Simulation summary

When Hᵢ in In₂MoO₄(TeO₃)₂ (P2₁/c) is calculated with r2SCAN+rVV10 with HSE06 band edges, the number of unpaired electrons in the +1 charge state is 0.00, the number of unpaired electrons in the 0 charge state is 1 and the number of unpaired electrons in the -1 charge state is 0.00.
When N_O in YBS₃O₁₂ (C2/c) (on the 8f position with (x, y, z) = (0.03, 0.25, 0.88)) is calculated with r2SCAN with HSE06 band edges, the number of unpaired electrons in the +2 charge state is 1, the number of unpaired electrons in the +1 charge state is 0.00, the number of unpaired electrons in the 0 charge state is 1 and the number of unpaired electrons in the -1 charge state is 0.00.
When N_Se in barium triselenide (P4̄2₁m) (Wyckoff site 2c, atomic coordinates 0, 0.5, 0.17) is calculated with r2SCAN+rVV10 with HSE06 band edges, the number of unpaired electrons in the +1 charge state is 0.00, the number of unpaired electrons in the 0 charge state is 1 and the number of unpaired electrons in the -1 charge state is 0.00.
When F_O in Bi₃Al₅O₁₂ (Ia3̄d) is calculated with r2SCAN with HSE06 band edges (remark: further charges may be stable), the number of unpaired electrons in the +1 charge state is 0.00 and the number of unpaired electrons in the 0 charge state is 1.
We ran r2SCAN with HSE06 band edges on As on Se's site in BaB2Se6 (Cmce) (site 16g at 0.21 0.19 0.59) and found that its number of unpaired electrons in the +1 charge state is 0.00, its number of unpaired electrons in the 0 charge state is 1 and its number of unpaired electrons in the -1 charge state is 0.00.
When Co_Ga in SrGa₂Ge₂O₈ (P2₁/c) (Wyckoff 4e, x = 0.43, y = 0.08, z = 0.73) is calculated with r2SCAN with HSE06 band edges (remark: further charges may be stable), the number of unpaired electrons in the +1 charge state is 5, the number of unpaired electrons in the 0 charge state is 4 and the number of unpaired electrons in the -1 charge state is 3.
When Cl on F's site in AlF3 (Cmcm) (site 16h at 0.18 0.11 0.53) is calculated with r2SCAN with HSE06 band edges, the number of unpaired electrons in the +2 charge state is 0.00, the number of unpaired electrons in the +1 charge state is 1 and the number of unpaired electrons in the 0 charge state is 0.00.
When Si_B in Li₄CaB₁₀O₁₆(OH)₄ (Pnc2) (Wyckoff position 2b at (0.5, 0, 0.97)) is calculated with r2SCAN with HSE06 band edges, the number of unpaired electrons in the +1 charge state is 0.00 and the number of unpaired electrons in the 0 charge state is 1.
When Cl_O in CaBi₂O₄ (C2/m) (Wyck. 4i, x/a = 0.37, y/b = 0, z/c = 0.04) is calculated with r2SCAN with HSE06 band edges (remark: further charges may be stable), the number of unpaired electrons in the +1 charge state is 0.00 and the number of unpaired electrons in the 0 charge state is 1.
When Cr_Li in Li₅La₅Si₄N₁₂ (P4̄b2) (Wyckoff site 2c, atomic coordinates 0, 0.5, 0) is calculated with r2SCAN with HSE06 band edges, the number of unpaired electrons in the +5 charge state is 0.00, the number of unpaired electrons in the +4 charge state is 1, the number of unpaired electrons in the +3 charge state is 2, the number of unpaired electrons in the +2 charge state is 3, the number of unpaired electrons in the +1 charge state is 4 and the number of unpaired electrons in the 0 charge state is 5.
When V_Si in MgGa₂SiAs₄ (I4̄2m) is calculated with r2SCAN with HSE06 band edges (remark: further charges may be stable), the number of unpaired electrons in the +2 charge state is 0.00, the number of unpaired electrons in the 0 charge state is 0.00 and the number of unpaired electrons in the -1 charge state is 1.
When N on O's site in cubic La2O3 (Ia-3) is calculated with r2SCAN with HSE06 band edges, the number of unpaired electrons in the +3 charge state is 0.00, the number of unpaired electrons in the +2 charge state is 1, the number of unpaired electrons in the +1 charge state is 0.00, the number of unpaired electrons in the 0 charge state is 1 and the number of unpaired electrons in the -1 charge state is 0.00.